According to r²SCAN, cubic YbCo4P12 (ytterbium cobalt phosphide) (space group Im-3) has a Co local moment of 0.18 μ_B. At the r2SCAN+U shifted to the HSE06 gap level, orthorhombic CaMnGeO4 (space group Pnma) shows an energy at which direct absorption first reaches 1 per micrometre of 4.27 eV, a computed onset–gap separation (E_onset − E_gap) of 0.82 eV, an energy at which direct absorption first reaches 10 per micrometre of 5.60 eV, a direct contribution to the absorption coefficient at 589 nm of 0.00 per μm and a photovoltaic efficiency limit of a 0.5 μm film from direct optical transitions of 0.2 %. At the r²SCAN level, hexagonal Zr-Ta-Fe compound Zr2Ta3Fe (space group P6_3/mmc) shows a Fermi-level DOS projected onto Zr 4d orbitals (per eV per Zr atom) of 0.54, a Fermi-level DOS projected onto Ta 5d orbitals (per eV per Ta atom) of 0.72 and a Fermi-level DOS projected onto Fe 3d orbitals (per eV per Fe atom) of 0.44. According to GW (G0W0 from r2SCAN), tetragonal Sr3Ge2O7 (space group I4/mmm) has a computed E_gap of 4.01 eV. At the r²SCAN level, orthorhombic Sr2Rh5B4 (strontium rhodium boride) (space group Fmmm) shows an intensity reflection coefficient at 450 nm of 41 %, an intensity reflection coefficient at 550 nm of 46 %, an intensity reflection coefficient at 633 nm of 53 % and an intensity reflection coefficient at 650 nm of 54 %. At the r²SCAN level, RuPdZnAl (space group F-43m) shows a bulk modulus B_0 of 194 GPa. At the r2SCAN+rVV10 shifted to the HSE06 gap level, monoclinic Cs3PmDy2Te6 (cesium promethium dysprosium telluride) (space group C2/m) shows an index of refraction at 589 nm for light polarized perpendicular to the ab-plane of 2.63, a refractive index for 589 nm light polarised parallel to the b-axis of 2.85 and a n_a(589 nm) of 2.85. According to r2SCAN+rVV10, tetragonal ordered AgIn0.5Ga0.5Te2 (space group I-42m) has a mean atoms-in-molecules (AIM) charge on Ag of 0.13 e, a mean atoms-in-molecules (AIM) charge on In of 0.84 e, a mean atoms-in-molecules (AIM) charge on Ga of 0.72 e and a mean atoms-in-molecules (AIM) charge on Te of -0.45 e. According to r2SCAN+rVV10 shifted to the HSE06 gap, monoclinic SrPuH2Cl8 (space group C2/m) has a computed onset–gap separation (E_onset − E_gap) of 0.83 eV, an energy at which direct absorption first reaches 10 per micrometre of 5.01 eV, a direct contribution to the absorption coefficient at 589 nm of 0.00 per μm and a photovoltaic efficiency limit of a 0.5 μm film from direct optical transitions of 3.0 %. According to r2SCAN+rVV10, monoclinic C8H4O4Zn (space group P2_1/c) has an O 2p electron count per atom (filled states) of 4.8 and an O 2p-band center vs. VBM (occupied states) of -3.26 eV. According to r²SCAN, PdGa6Al (space group C2/m) has an average Bader volume per Pd atom of 20.0 Å^3, an average Bader volume per Ga atom of 18.6 Å^3 and an average Bader volume per Al atom of 8.9 Å^3. At the r²SCAN level, Ca2LaSiN (space group P4/mmm) shows a magnitude of C_Q(N) of 0.997 MHz and a highest N NQR frequency of 0.748 MHz. At the r²SCAN level, tetragonal Ca12Al14O33 (calcium aluminum oxide) (space group I-4) shows a Pugh's ductility index (B/G) of 1.96, a speed of sound (longitudinal) of 8.12 km s⁻¹, a transverse elastic wave velocity v_t of 4.48 km s⁻¹, a Debye velocity of 4.99 km s⁻¹, a θ_Debye of 608 K and a minimum lattice thermal conductivity κ_min of 1.6 W m-1 K-1. When Ca12Al14O33 (I-43d) is measured, the Debye temperature is 604 K (calorimetric, electride C12A7:e-, most free O2- ions replaced by electrons, heat capacity). At the r2SCAN+rVV10 level, monoclinic YAuSnTe3 (yttrium gold tin telluride) (space group P2_1/m) shows a principal EFG component V_zz at the Y site of -1.13 ×10²¹ V/m², a (V_xx − V_yy)/V_zz at the Y site of 0.92, a principal EFG component V_zz at the Sn site of 3.36 ×10²¹ V/m² and a (V_xx − V_yy)/V_zz at the Sn site of 0.15. At the r²SCAN level, β-Mg3As2 (space group P-3m1) shows an As 4s electron count per atom (filled states) of 1.8, an As 4s-band center vs. VBM (occupied states) of -10.58 eV, an As 4p electron count per atom (filled states) of 5.0 and an As 4p-band center vs. VBM (occupied states) of -2.43 eV. According to r²SCAN, wurtzite BAs (space group P6_3mc) has a m_e* (DOS) of 1.2 m0, an effective density of states in the conduction band at 300 K of 3.5e+19 cm⁻³, a gap to the next-higher conduction band of 1.69 eV, an effective mass of holes of 0.38 m0, a m*_DOS,h of 0.60 m0 and an effective density of states in the valence band at 300 K of 1.2e+19 cm⁻³. At the r²SCAN level, tetragonal Ni-Pt-Sn compound Ni5PtSn2 (space group I4/mmm) shows an imaginary part of the interband dielectric function at 3 eV of 10 and an imaginary part of the interband dielectric function at 5 eV of 8.2. According to r2SCAN + spin-orbit coupling, Sr2HfS4 (space group Pbam) has an energy separation of the spin-split valence bands of 0.00 meV, an α (VB spin splitting) of 0.00 eV Å, a CB spin splitting of 0.00 meV and a k-linear conduction-band spin-splitting coefficient of 0.00 eV Å. According to HSE, hexagonal Rb3U3Ge2O13 (space group P-62c) has a computed minimum direct band gap of 3.85 eV. At the r2SCAN + spin-orbit coupling level, trigonal KAgSO4 (space group P31c) shows an energy separation of the spin-split valence bands of 3 meV, an α (VB spin splitting) of 0.05 eV Å and a CB spin splitting of 0.00 meV. According to HSE, triclinic ordered AuTe1.5Se0.5 (space group P-1) has a computed E_gap of 0.00 eV. At the r²SCAN level, tetragonal Ru-Ir-Ga compound Ru4IrGa5 (space group P4/mmm) shows a normalized volume derivative of the magnetic moment, (V/M)(dM/dV) of 15.3 and a hydrostatic bulk modulus of 229 GPa. According to r2SCAN+rVV10, tetragonal Ba-Sr-Ni compound BaSr3Ni (space group I4mm) has a magnitude of C_Q(Ni) of 8.63 MHz and a highest Ni NQR frequency of 4.32 MHz. According to r²SCAN, tetragonal Zr2PtGe2 (zirconium platinum germanide) (space group P4/mbm) has a magnitude of C_Q(Ge) of 37.3 MHz and a highest Ge NQR frequency of 6.05 MHz. At the r2SCAN+U level, monoclinic Li2VO(P2O7) (space group P2_1/c) shows a V/N of 10.9 Å³/atom. According to r2SCAN+U, trigonal AcNiPuO6 (actinium nickel plutonium oxide) (space group P312) has an effective mass of electrons of 32.00 m0. According to r²SCAN, ScZr2 (space group P6/mmm) has a principal EFG component V_zz at the Sc site of -0.36 ×10²¹ V/m², a (V_xx − V_yy)/V_zz at the Sc site of 0.00, a magnitude of C_Q(Sc) of 1.90 MHz, a highest Sc NQR frequency of 0.407 MHz, a principal EFG component V_zz at the Zr site of -8.25 ×10²¹ V/m² and a (V_xx − V_yy)/V_zz at the Zr site of 0.00. At the r²SCAN level, orthorhombic ordered Hf0.25Zr0.75 (space group Pmmn) shows a real part ε_1 of the complex permittivity for 633 nm light of -2.1 and an imaginary part of the dielectric function at 633 nm of 30. According to r²SCAN, monoclinic La-Cu-Ga compound La3Cu8Ga3 (space group C2/m) has a La 5d electron count per atom (filled states) of 2.4, a DOS-weighted average of E − E_F over occupied La 5d states of -2.50 eV, a La 4f electron count per atom (filled states) of 0.2, a DOS-weighted average of E − E_F over occupied La 4f states of -1.95 eV, a Cu 3d electron count per atom (filled states) of 9.7 and a DOS-weighted average of E − E_F over occupied Cu 3d states of -3.23 eV. According to r²SCAN, tetragonal Zr-Nb-Al compound ZrNbAl6 (space group P4/mmm) has a formation energy per atom of -0.48 eV atom⁻¹. According to r²SCAN, monoclinic Sr2NiGe2 (strontium nickel germanide) (space group C2/m) has an intensity reflection coefficient at 450 nm of 37 %, an intensity reflection coefficient at 550 nm of 41 %, an intensity reflection coefficient at 633 nm of 47 % and an intensity reflection coefficient at 650 nm of 46 %. At the r2SCAN+rVV10 level, monoclinic CaHfZnSb3 (calcium hafnium zinc antimonide) (space group P2_1/m) shows a Fermi-level DOS projected onto Ca 3d orbitals (per eV per Ca atom) of 0.13, a Fermi-level DOS projected onto Hf 5d orbitals (per eV per Hf atom) of 0.29, a Fermi-level DOS projected onto Zn 3d orbitals (per eV per Zn atom) of 0.006, a Fermi-level DOS projected onto Sb 5s orbitals (per eV per Sb atom) of 0.014 and a Fermi-level DOS projected onto Sb 5p orbitals (per eV per Sb atom) of 0.31.